ordered InGa0.5Al0.5Se3 (C2/c); SevenNet-0+D3(BJ) (machine-learned potential); volume: 25 Å³ per atom